* Cu-Al compound Cu$_{7}$Al (space group Fm$\bar{3}$m): PBEsol formation energy -0.10 eV atom⁻¹